## intermediate of the gas-phase ligand exchange Co(Me-amd)2 + SiH2Cl2 → Co(Me-amd)Cl + SiH2ClN(C(CH3)(NCH3))(CH3), quartet, with both the old and the new bonds; Me-amd: N,N'-dimethylacetamidinate
ωB97M-V//ωB97X-D3(BJ) results
remark: not checked against measurements
enthalpy at 298 K relative to the separated reactants: -43.5 kJ/mol

## the reactant complex of the gas-phase ligand exchange AlH(CH3CH(CH3)O)(CH3) + AlH3 → AlH2(CH3CH(CH3)O) + AlH2(CH3), singlet
ωB97M-V//ωB97X-D3(BJ) results
remark: not checked against measurements
enthalpy at 298 K relative to the separated reactants: -187.5 kJ/mol

## intermediate formed when ReF6 undergoes gas-phase ligand exchange with AlCl3 to yield ReClF5 and AlCl2F, doublet (S = 1/2), with the breaking bond not yet broken and the forming bond already formed
ωB97M-V//ωB97X-D3(BJ) results
remark: not checked against measurements; strong spin-orbit coupling is left out
enthalpy at 298 K relative to the separated reactants: -29.2 kJ/mol

## reactant complex of the gas-phase abstraction Rh(EtCp)(cod) + H → Rh(cyclo[C(CH2CH2)CHCHCHCH])(cod) + H2, doublet; cod: 1,5-cyclooctadiene
ωB97M-V//ωB97X-D3(BJ) results
remark: not checked against measurements
enthalpy at 298 K relative to the separated reactants: -89.9 kJ/mol

## product complex of the gas-phase abstraction Cu(iPr-amd) + O → Cu(CH3CH(CH3)NC(CH3)NC(CH3)CH3) + OH, triplet; iPr-amd: N,N'-diisopropylacetamidinate
ωB97M-V//ωB97X-D3(BJ) results
remark: not checked against measurements
enthalpy at 298 K relative to the separated reactants: -340.8 kJ/mol

## the reactant complex of the gas-phase protolysis NbBr5 + (CH3)2NNH2 → Nb(CH3N(CH3)NH)Br4 + HBr, singlet
PW6B95-D3(BJ)//ωB97X-D3(BJ) results
remark: not checked against measurements
enthalpy at 298 K relative to the separated reactants: -102.2 kJ/mol

## the product complex of the gas-phase silylation Cu(hfac)(cod) + SiH4 → Cu(SiH3)(cod) + Hhfac, singlet; Hhfac: hexafluoroacetylacetone (enol), cod: 1,5-cyclooctadiene, hfac: hexafluoroacetylacetonate
r2SCAN-D4//ωB97X-D3(BJ) results
remark: not checked against measurements
enthalpy at 298 K relative to the separated reactants: 81.3 kJ/mol

## reactant complex of the gas-phase reaction Mo((CH3)3CN)2(N(CH3)2)2 + SiH3OH → Mo((CH3)3CN)2(N(CH3)2)(OSiH3) + HN(CH3)2, singlet; second reactant: a molecular model of a lone silanol, in its smallest model; surface modeled: silica
PW6B95-D3(BJ)//ωB97X-D3(BJ) results
remark: not checked against measurements
enthalpy at 298 K relative to the separated reactants: -34.1 kJ/mol